Simulation summary

Calculations on a Ni_Cu center (site 3 of 3) in Cu2IrMg3 (space group #164) (site fraction 1/12) with SevenNet-l3i5 (machine-learned potential) yield a ΔE_sub of -0.11 eV.